First-principles data

Task: estimate the r2SCAN result for an O atom (bonded to 3 Ga; 3.06 Å from the defect) at an O vacancy holding one H (charge +1; as H on metal; the missing O was bonded to 3 Ga; nearest metals Ga at 1.9 Å, Ga at 2.1 Å, Ga at 2.4 Å, Ga at 3.4 Å and Ga at 3.6 Å) in amorphous indium-gallium oxide (1:5 In:Ga) (remark: not checked against measurements; a learned potential made the glass; includes a lasting rearrangement of the glass; without the cell's charged background, about 0.2 eV higher per unit of positive charge; with the core hole its sign may differ).
Answer: initial-state O 1s core-level shift (CLS) from the mean O binding energy in the defect-free film 0.80 eV and initial-state O 1s core-level binding energy shift relative to the same atom in the defect-free structure 0.21 eV

Task: estimate the r2SCAN result for an O atom (bonded to 4 In; 2.52 Å from the defect) at an O vacancy (charge +2; the missing O was bonded to 4 In; nearest metals In at 2.0 Å, In at 2.5 Å, In at 2.9 Å, In at 3.0 Å and Zn at 3.2 Å) in amorphous In-Zn oxide (In:Zn = 5:1) (remark: not checked against measurements; a learned potential made the glass; includes a lasting rearrangement of the glass; without the cell's charged background, about 0.2 eV higher per unit of positive charge; with the core hole its sign may differ).
Answer: initial-state O 1s core-level shift (CLS) from the mean O binding energy in the defect-free film 0.65 eV and initial-state O 1s core-level binding energy shift relative to the same atom in the defect-free structure 0.19 eV

Q: What does r2SCAN give for an O atom (bonded to 3 In; to 3 In and 1 Zn without the defect; 2.94 Å from the defect) at an O vacancy with one H 2.7 Å away (charge -1; as H on metal; the missing O was bonded to 1 In and 2 Zn; the metals nearest to the vacant site are Zn at 1.2 Å, Zn at 1.8 Å, In at 2.3 Å, Ga at 2.9 Å and Ga at 2.9 Å) in amorphous InGaZnO4 (remark: not checked against measurements; a learned potential made the glass; metals trap two of the electrons, and in HSE06 such forms are almost never as stable as charge +1; without the cell's charged background, about 0.2 eV higher per unit of positive charge; with the core hole its sign may differ)?
A: The initial-state O 1s core-level shift (CLS) from the mean O binding energy in the defect-free film is -0.37 eV and the initial-state O 1s core-level binding energy shift relative to the same atom in the defect-free structure is -0.05 eV.

Task: estimate the r2SCAN result for an O atom (bonded to 1 In and 2 Ga; 2.02 Å from the defect) at interstitial H (charge +1; as a hydroxyl; nearest metals In at 2.5 Å, Ga at 2.7 Å, In at 2.7 Å, In at 2.8 Å and Ga at 2.9 Å) in amorphous indium-gallium oxide (1:1 In:Ga) (remark: not checked against measurements; a learned potential made the glass; without the cell's charged background, about 0.2 eV higher per unit of positive charge; with the core hole its sign may differ).
Answer: initial-state O 1s core-level shift (CLS) from the mean O binding energy in the defect-free film -0.07 eV and initial-state O 1s core-level binding energy shift relative to the same atom in the defect-free structure 0.26 eV

Task: estimate the r2SCAN result for an O atom (bonded to 1 Ga and 2 Zn; 3.37 Å from the defect) at an O vacancy (charge 0; the missing O was bonded to 1 Ga and 2 Zn; nearest metals Ga at 1.5 Å, Zn at 1.5 Å, Zn at 1.8 Å, Ga at 3.1 Å and Zn at 3.2 Å) in amorphous gallium-zinc oxide (1:5 Ga:Zn) (remark: not checked against measurements; a learned potential made the glass; with the core hole its sign may differ).
Answer: initial-state O 1s core-level shift (CLS) from the mean O binding energy in the defect-free film -0.09 eV and initial-state O 1s core-level binding energy shift relative to the same atom in the defect-free structure 0.01 eV

Task: estimate the r2SCAN result for an O atom (bonded to 1 In and 2 Ga; 3.12 Å from the defect) at an O vacancy (charge 0; the missing O was bonded to 2 Ga; nearest metals Ga at 1.7 Å, Ga at 1.7 Å, Zn at 2.7 Å, Ga at 2.9 Å and Zn at 3.1 Å) in amorphous phase of In-Ga-Zn-O with 1:4:1 cation stoichiometry (remark: not checked against measurements; a learned potential made the glass; with the core hole its sign may differ).
Answer: initial-state O 1s core-level shift (CLS) from the mean O binding energy in the defect-free film -0.15 eV and initial-state O 1s core-level binding energy shift relative to the same atom in the defect-free structure 0.01 eV

Q: What does r2SCAN give for an O atom (bonded to 2 Ga and 1 Zn; 3.84 Å from the defect) at an O vacancy holding one H (charge -1; as H on metal; the missing O was bonded to 3 Ga; nearest metals Ga at 1.5 Å, Ga at 1.7 Å, Ga at 2.1 Å, Zn at 3.6 Å and Ga at 3.6 Å) in amorphous gallium-zinc oxide (2:1 Ga:Zn) (remark: not checked against measurements; a learned potential made the glass; metals trap two of the electrons; without the cell's charged background, about 0.2 eV higher per unit of positive charge; with the core hole its sign may differ)?
A: The initial-state O 1s core-level shift (CLS) from the mean O binding energy in the defect-free film is -0.69 eV and the initial-state O 1s core-level binding energy shift relative to the same atom in the defect-free structure is -0.06 eV.

Task: estimate the r2SCAN result for an O atom (bonded to 2 In and 2 Zn; 3.50 Å from the defect) at an O vacancy holding two H (charge 0; as two H on metals; the missing O was bonded to 4 Zn; nearest metals Zn at 1.7 Å, Zn at 2.0 Å, Zn at 2.5 Å, Zn at 3.1 Å and Zn at 3.4 Å) in amorphous indium-zinc oxide (1:3 In:Zn) (remark: not checked against measurements; a learned potential made the glass; includes a lasting rearrangement of the glass; with the core hole its sign may differ).
Answer: initial-state O 1s core-level shift (CLS) from the mean O binding energy in the defect-free film 0.37 eV and initial-state O 1s core-level binding energy shift relative to the same atom in the defect-free structure -0.02 eV

Task: estimate the r2SCAN result for an O atom (bonded to 2 In and 1 Ga; to 2 In, 1 Ga and 1 Zn without the defect; 3.62 Å from the defect) at an O vacancy holding one H (charge +1; as H on metal; the missing O was bonded to 1 In, 1 Ga and 1 Zn; nearest metals Ga at 1.7 Å, In at 2.0 Å, Zn at 3.2 Å, Ga at 3.2 Å and In at 3.7 Å) in amorphous phase of In-Ga-Zn-O with 3:2:1 cation stoichiometry (remark: not checked against measurements; a learned potential made the glass; includes a lasting rearrangement of the glass; without the cell's charged background, about 0.2 eV higher per unit of positive charge; with the core hole its sign may differ).
Answer: initial-state O 1s core-level shift (CLS) from the mean O binding energy in the defect-free film -0.46 eV and initial-state O 1s core-level binding energy shift relative to the same atom in the defect-free structure -0.48 eV

Q: What does r2SCAN give for an O atom (bonded to 1 In and 2 Zn; to 2 In and 2 Zn without the defect; 2.84 Å from the defect) at an O vacancy with one H 3.9 Å away (charge +1; as H on metal; the missing O was bonded to 1 In and 3 Zn; the metals nearest to the vacant site are Zn at 2.0 Å, Zn at 2.1 Å, Zn at 2.4 Å, In at 2.5 Å and In at 3.0 Å) in amorphous phase of In-Ga-Zn-O with 3:1:1 cation stoichiometry (remark: not checked against measurements; a learned potential made the glass; without the cell's charged background, about 0.2 eV higher per unit of positive charge; with the core hole its sign may differ)?
A: The initial-state O 1s core-level shift (CLS) from the mean O binding energy in the defect-free film is -0.06 eV and the initial-state O 1s core-level binding energy shift relative to the same atom in the defect-free structure is 0.08 eV.

Q: What does r2SCAN give for an O atom (bonded to 2 In and 1 Ga; 3.61 Å from the defect) at interstitial H (charge -1; as H on metal; nearest metals Ga at 1.7 Å, In at 1.9 Å, In at 2.9 Å, In at 3.2 Å and Ga at 3.6 Å) in amorphous indium-gallium oxide (2:1 In:Ga) (remark: not checked against measurements; a learned potential made the glass; usually not the lowest form at this charge; without the cell's charged background, about 0.2 eV higher per unit of positive charge; with the core hole its sign may differ)?
A: The initial-state O 1s core-level shift (CLS) from the mean O binding energy in the defect-free film is -0.27 eV and the initial-state O 1s core-level binding energy shift relative to the same atom in the defect-free structure is -0.33 eV.

Q: What does r2SCAN give for an O atom (bonded to 2 Ga and 2 Zn; to 2 Ga and 1 Zn without the defect; 3.83 Å from the defect) at an O vacancy with one H 2.2 Å away (charge -1; as H on metal; the missing O was bonded to 2 Ga and 1 Zn; the metals nearest to the vacant site are Ga at 1.6 Å, Zn at 1.7 Å, Ga at 2.7 Å, Zn at 3.1 Å and Zn at 3.2 Å) in amorphous phase of In-Ga-Zn-O with 1:1:2 cation stoichiometry (remark: not checked against measurements; a learned potential made the glass; metals trap two of the electrons, and in HSE06 such forms are almost never as stable as charge +1; includes a lasting rearrangement of the glass; without the cell's charged background, about 0.2 eV higher per unit of positive charge; with the core hole its sign may differ)?
A: The initial-state O 1s core-level shift (CLS) from the mean O binding energy in the defect-free film is 0.09 eV and the initial-state O 1s core-level binding energy shift relative to the same atom in the defect-free structure is 0.26 eV.

Task: estimate the r2SCAN result for an O atom (bonded to 2 In, 1 Ga and 1 Zn; 3.70 Å from the defect) at interstitial H (charge +1; as a hydroxyl; nearest metals Ga at 2.5 Å, In at 2.6 Å, In at 2.6 Å, In at 2.8 Å and Zn at 3.2 Å) in amorphous In-Ga-Zn oxide (In:Ga:Zn = 2:3:1) (remark: not checked against measurements; a learned potential made the glass; includes a lasting rearrangement of the glass; without the cell's charged background, about 0.2 eV higher per unit of positive charge; with the core hole its sign may differ).
Answer: initial-state O 1s core-level shift (CLS) from the mean O binding energy in the defect-free film 0.35 eV and initial-state O 1s core-level binding energy shift relative to the same atom in the defect-free structure -0.06 eV

Q: What does r2SCAN give for an O atom (bonded to 3 Ga; 3.68 Å from the defect) at an O vacancy (charge +2; the missing O was bonded to 3 Ga; nearest metals Ga at 2.6 Å, Ga at 2.7 Å, Ga at 2.8 Å, Ga at 3.0 Å and Ga at 3.4 Å) in amorphous gallium-zinc oxide (5:1 Ga:Zn) (remark: not checked against measurements; a learned potential made the glass; without the cell's charged background, about 0.2 eV higher per unit of positive charge; with the core hole its sign may differ)?
A: The initial-state O 1s core-level shift (CLS) from the mean O binding energy in the defect-free film is -0.02 eV and the initial-state O 1s core-level binding energy shift relative to the same atom in the defect-free structure is 0.10 eV.

Q: What does r2SCAN give for an O atom (bonded to 1 In and 3 Zn; 2.80 Å from the defect) at an O vacancy holding two H (charge 0; as two H on metals; the missing O was bonded to 1 Ga and 3 Zn; nearest metals Zn at 1.7 Å, Zn at 2.0 Å, Ga at 2.3 Å, Zn at 2.9 Å and Ga at 3.2 Å) in amorphous In-Ga-Zn oxide (In:Ga:Zn = 1:3:2) (remark: not checked against measurements; a learned potential made the glass; with the core hole its sign may differ)?
A: The initial-state O 1s core-level shift (CLS) from the mean O binding energy in the defect-free film is -0.35 eV and the initial-state O 1s core-level binding energy shift relative to the same atom in the defect-free structure is -0.22 eV.

Q: What does r2SCAN give for an O atom (bonded to 1 Ga and 3 Zn; 3.18 Å from the defect) at an O vacancy holding one H (charge -1; as H on metal; the missing O was bonded to 2 Ga and 2 Zn; nearest metals Ga at 1.1 Å, Ga at 1.7 Å, Zn at 2.3 Å, Zn at 2.4 Å and Zn at 3.5 Å) in amorphous gallium-zinc oxide (1:1 Ga:Zn) (remark: not checked against measurements; a learned potential made the glass; metals trap two of the electrons; without the cell's charged background, about 0.2 eV higher per unit of positive charge; with the core hole its sign may differ)?
A: The initial-state O 1s core-level shift (CLS) from the mean O binding energy in the defect-free film is 0.17 eV and the initial-state O 1s core-level binding energy shift relative to the same atom in the defect-free structure is -0.21 eV.

Q: What does r2SCAN give for an O atom (of a hydroxyl; neighbours Ga at 1.89 Å (which has 4 O), In at 2.23 Å (6 O); H at 0.975 Å; 0.98 Å from the defect) at interstitial H (charge +1; as a hydroxyl; nearest metals Ga at 2.5 Å, In at 2.7 Å, In at 3.0 Å, Zn at 3.0 Å and Ga at 3.1 Å) in amorphous In-Ga-Zn oxide (In:Ga:Zn = 1:2:1) (remark: not checked against measurements; a learned potential made the glass; without the cell's charged background, about 0.2 eV higher per unit of positive charge; with the core hole its sign may differ)?
A: The initial-state O 1s core-level shift (CLS) from the mean O binding energy in the defect-free film is 1.02 eV and the initial-state O 1s core-level binding energy shift relative to the same atom in the defect-free structure is 1.69 eV.

Task: estimate the r2SCAN result for an O atom (bonded to 1 In and 2 Ga; 3.65 Å from the defect) at an O vacancy (charge +2; the missing O was bonded to 3 Ga; nearest metals Ga at 2.2 Å, Ga at 2.6 Å, Ga at 2.6 Å, Ga at 3.1 Å and Ga at 3.2 Å) in amorphous indium-gallium oxide (1:2 In:Ga) (remark: not checked against measurements; a learned potential made the glass; includes a lasting rearrangement of the glass; without the cell's charged background, about 0.2 eV higher per unit of positive charge; with the core hole its sign may differ).
Answer: initial-state O 1s core-level shift (CLS) from the mean O binding energy in the defect-free film -0.21 eV and initial-state O 1s core-level binding energy shift relative to the same atom in the defect-free structure 0.08 eV

Task: estimate the r2SCAN result for an O atom (bonded to 1 In, 1 Ga and 1 Zn; 3.19 Å from the defect) at an O vacancy holding two H (charge +2; as one H on metal and a hydroxyl; the missing O was bonded to 1 In, 1 Ga and 1 Zn; nearest metals Ga at 1.7 Å, In at 2.3 Å, Zn at 2.4 Å, In at 3.3 Å and Zn at 3.4 Å) in amorphous phase of In-Ga-Zn-O with 2:1:2 cation stoichiometry (remark: not checked against measurements; a learned potential made the glass; without the cell's charged background, about 0.2 eV higher per unit of positive charge; with the core hole its sign may differ).
Answer: initial-state O 1s core-level shift (CLS) from the mean O binding energy in the defect-free film 0.00 eV and initial-state O 1s core-level binding energy shift relative to the same atom in the defect-free structure 0.14 eV

Q: What does r2SCAN give for an O atom (bonded to 1 In, 1 Ga and 1 Zn; 3.25 Å from the defect) at interstitial H (charge -1; as H on metal; nearest metals Zn at 1.6 Å, In at 1.9 Å, Zn at 2.4 Å, Zn at 2.5 Å and Ga at 2.9 Å) in amorphous phase of In-Ga-Zn-O with 2:1:3 cation stoichiometry (remark: not checked against measurements; a learned potential made the glass; usually not the lowest form at this charge; without the cell's charged background, about 0.2 eV higher per unit of positive charge; with the core hole its sign may differ)?
A: The initial-state O 1s core-level shift (CLS) from the mean O binding energy in the defect-free film is 0.28 eV and the initial-state O 1s core-level binding energy shift relative to the same atom in the defect-free structure is 0.05 eV.

Task: estimate the r2SCAN result for an O atom (bonded to 1 In and 3 Zn; 2.79 Å from the defect) at an O vacancy holding two H (charge 0; as two H on metals; the missing O was bonded to 2 In and 1 Zn; nearest metals Zn at 1.8 Å, In at 1.9 Å, In at 2.4 Å, In at 3.1 Å and Zn at 3.6 Å) in amorphous indium-zinc oxide (1:2 In:Zn) (remark: not checked against measurements; a learned potential made the glass; with the core hole its sign may differ).
Answer: initial-state O 1s core-level shift (CLS) from the mean O binding energy in the defect-free film -0.50 eV and initial-state O 1s core-level binding energy shift relative to the same atom in the defect-free structure 0.01 eV

Task: estimate the PBEsol on HSE06 geometries result for the model's only O atom bonded to two Hf, one In and one Zn in the amorphous HfO2 in a stack of a-HfO$_2$ on a-In$_3$GaZn$_2$O$_8$ (remark: atoms' shifts narrowly missed their lab check; one small model of the interface).
Answer: initial-state O 1s core-level shift relative to the mean line inside amorphous HfO$_2$ 0.57 eV

Task: estimate the r2SCAN result for an O atom (bonded to 1 In and 3 Zn; 3.51 Å from the defect) at an O vacancy (charge +2; the missing O was bonded to 4 Zn; nearest metals Zn at 1.9 Å, Zn at 1.9 Å, Zn at 2.1 Å, Zn at 2.3 Å and Zn at 3.4 Å) in amorphous indium-zinc oxide (1:5 In:Zn) (remark: not checked against measurements; a learned potential made the glass; includes a lasting rearrangement of the glass; without the cell's charged background, about 0.2 eV higher per unit of positive charge; with the core hole its sign may differ).
Answer: initial-state O 1s core-level shift (CLS) from the mean O binding energy in the defect-free film 0.69 eV and initial-state O 1s core-level binding energy shift relative to the same atom in the defect-free structure 0.17 eV

Task: estimate the r2SCAN result for an O atom (bonded to 3 In and 1 Zn; 2.80 Å from the defect) at interstitial H (charge +1; as a hydroxyl; nearest metals Zn at 2.5 Å, In at 2.6 Å, In at 2.6 Å, Zn at 2.7 Å and In at 2.8 Å) in amorphous indium-zinc oxide (2:1 In:Zn) (remark: not checked against measurements; a learned potential made the glass; without the cell's charged background, about 0.2 eV higher per unit of positive charge; with the core hole its sign may differ).
Answer: initial-state O 1s core-level shift (CLS) from the mean O binding energy in the defect-free film 0.19 eV and initial-state O 1s core-level binding energy shift relative to the same atom in the defect-free structure -0.02 eV

Task: estimate the r2SCAN result for an O atom (bonded to 4 In; 3.58 Å from the defect) at an O vacancy (charge +2; the missing O was bonded to 2 In and 1 Ga; nearest metals In at 2.3 Å, Ga at 2.3 Å, In at 2.4 Å, Ga at 3.2 Å and In at 3.4 Å) in amorphous indium-gallium oxide (3:1 In:Ga) (remark: not checked against measurements; a learned potential made the glass; includes a lasting rearrangement of the glass; without the cell's charged background, about 0.2 eV higher per unit of positive charge; with the core hole its sign may differ).
Answer: initial-state O 1s core-level shift (CLS) from the mean O binding energy in the defect-free film -0.01 eV and initial-state O 1s core-level binding energy shift relative to the same atom in the defect-free structure 0.20 eV